Computed values

crystal  space group  theory  volume [Å³/atom]
trigonal Cs2FeCoF6 (cesium iron cobalt fluoride)  P-3m1  PBE+U  19.2
monoclinic ordered W0.25Mo0.75Se2  Pm  r2SCAN+D3(BJ)  21.0